{"formula": "amorphous In-Ga-Zn-O (In:Ga:Zn = 3:2:1)", "case": "O atom (of a hydroxyl; neighbours Ga at 1.97 Å (which has 5 O), In at 2.22 Å (6 O), In at 2.47 Å (6 O); H at 0.975 Å; 0.97 Å from the defect) at interstitial H (charge +1; as a hydroxyl; nearest metals Ga at 2.4 Å, In at 2.6 Å, Ga at 2.7 Å, Ga at 2.7 Å and In at 3.2 Å)", "xc": "r2SCAN with a full core hole", "remark": "such values missed their lab check; a learned potential made the glass", "O K-edge onset energy relative to that of the same atom in the defect-free cell [eV]": 2.21, "E_centroid(with defect) − E_centroid(without defect) for the same atom's O K-edge absorption [eV]": 0.89}
{"formula": "adsorbate-free InP(110)", "case": "reaction GaCl3(g) → GaCl2* + Cl* (dissociative adsorption; GaCl2 goes to the P atom and Cl to the In atom) at two top atoms that face each other across a trough (bare In and bare P), surface supercell of 1.47 nm²", "xc": "rev-vdW-DF2//r2SCAN+rVV10", "remark": "not checked against measurements", "pre-reaction adsorption energy, negative when bound [eV]": -2.25, "E_rxn at the most stable site found (product vs. separated reactants) [eV]": -0.87}
{"formula": "a single Bi adatom on Re(0001)", "xc": "r2SCAN+rVV10", "remark": "this method missed its lab check on barriers", "hopping barrier along the easiest diffusion direction [eV]": 0.131}
{"formula": "antipolar orthorhombic Pbca ZrO2 with 1.56% uncompensated O vacancies on the O sites", "case": "coherent with the polar phase's (001) plane at 0% biaxial strain, in its own energetically preferred orientation, Zr32O63 simulation cell", "xc": "HSE06 on r2SCAN+rVV10 geometries", "remark": "not checked against measurements", "theoretical energy band gap (counting any defect levels) [eV]": 2.30}
{"formula": "O vacancy in the near-interface region of SiO2 on strained Si0.75Ge0.25(001) (matched to Si)", "case": "0.9 Å into the Si0.75Ge0.25 from interface 1, total charge 0, reaction: Si-Si + H2O → Si-OH + H-Si", "xc": "r2SCAN + transition-state theory with a kT/h prefactor", "remark": "one path at one site in one model; the bonds that change differ from those named; not checked against measurements", "base-10 logarithm of the reverse rate constant (s⁻¹) including zero-point energy at 125 °C": -6.8, "base-10 logarithm of the reverse rate constant (s⁻¹) including zero-point energy at 400 °C": 1.5}
{"formula": "reaction Sc(MeCp)3(g) + 3 Al(CH3)3(g) → Al3Sc(s) + 3 cyclo[C(CH2)CHCHCHCH](g) + 9/2 C2H4(g) + 6 H2(g)", "xc": "CCSD(T) with measured sublimation enthalpies and rev-vdW-DF2's formation energy of the solid", "heat of reaction at 298 K (ΔH) [eV]": 9.57}
{"formula": "amorphous HfO2 surface with F at an areal density of 6.7 atoms/nm²", "case": "O atom (bonded to C, and to Hf of the surface) of intact adsorbed Mo(CO)6, 0.84 nm⁻² coverage", "xc": "r2SCAN ΔSCF on r2SCAN+rVV10 geometries", "remark": "not checked against measurements; one small patch, and a learned potential made the glass; the surface is metastable, as it has a lower form", "ΔEB(O 1s) vs. O bonded to C in gas-phase molybdenum hexacarbonyl [eV]": -0.01, "initial-state part of the O 1s shift (relative to O bonded to C in gaseous hexacarbonylmolybdenum) [eV]": 0.99, "final-state (screening) part of the O 1s shift (relative to O bonded to C in gaseous hexacarbonylmolybdenum) [eV]": -1.00}
{"formula": "reaction Ni(dmap)2* → Ni(CH3N(CH3)CHCH(CH3)O)(dmap)* + H* on Ni/Si-terminated NiSi(111) precovered with 2.6 H per nm²", "case": "1.54 nm² cell, dmap: 1-dimethylamino-2-propoxide", "xc": "harmonic transition-state theory on r2SCAN+rVV10//rev-vdW-DF2", "remark": "the same calculation in rev-vdW-DF2 missed its lab check on clean surfaces' barriers; may be too fast, as any rise to the separated fragments isn't counted; further bonds break past the saddle", "lg(k_fwd/s⁻¹) at 200 °C": -7.6, "lg(k_fwd/s⁻¹) at 300 °C": -3.8, "lg(k_fwd/s⁻¹) at 400 °C": -1.1, "decadic logarithm of the reactive sticking coefficient at 300 °C in the absence of blocking by the layer": 0.0}
{"formula": "protonolysis reaction WO(CH3O)2F2(g) + CH3OH(g) → WO(CH3O)3F(g) + HF(g)", "xc": "r2SCAN-D4//ωB97X-D3(BJ)", "remark": "the same calculation in ωB97M-V missed its lab check on activation energies; the saddle lies below the separated products", "ΔH‡ (298 K, singlet path, vs. separated reactants) [kJ mol⁻¹]": -20.7}
{"formula": "interstitial Ag near the interface of amorphous HfO2 on amorphous InGaZn4O7", "case": "3.7 Å into the amorphous InGaZn4O7 from interface 2, bonded to 4 O at charge +5, bonded to 3 O + 3 Zn at charge +1", "xc": "HSE06 hybrid DFT", "remark": "one site in one model; the defect moves or rebonds away from this site; its depth differs with its charge", "spin-only total magnetic moment of the supercell, charge state +3 [Bohr magnetons]": 0.00, "d_min of the Ag atom (bond to O, q = +3) [Å]": 2.283, "intrinsic atomic orbital (IAO) partial charge of Ag in charge state +3 [e]": 0.68}
{"formula": "interface-adjacent O vacancy in the Al2O3/4H-SiC(0001) heterostructure", "case": "5.4 Å into the amorphous Al2O3 from interface 1, the Si face, (0001), of 4H-SiC against Al2O3, total charge +1, reaction: H in the O vacancy → the vacancy + H on a nearby anion", "xc": "r2SCAN meta-GGA", "remark": "one path at one site in one model; not checked against measurements", "forward activation energy [eV]": 2.29}
{"formula": "α-cristobalite SiO2(101) with 4.9 single silanols per nm²", "case": "Mo atom (in a molecule with no bond to the surface; bonded to 12 C) of intact adsorbed Mo(C6H6)2, coverage 0.61 per nm²", "xc": "r2SCAN ΔSCF on r2SCAN+rVV10 geometries", "remark": "not checked against measurements; less sure for a transition metal in a compound", "EB(Mo 3d5/2) − EB(Mo 3d5/2 of Mo bonded to 12 C in gas-phase Mo(C6H6)2) [eV]": 0.18, "Mo 3d5/2 binding-energy shift excluding final-state relaxation, relative to Mo coordinated to 12 C in gaseous Mo(C6H6)2 [eV]": 0.80, "screening contribution to the Mo 3d5/2 binding energy shift with respect to Mo bound to 12 C atoms in gaseous Mo(C6H6)2 [eV]": -0.62}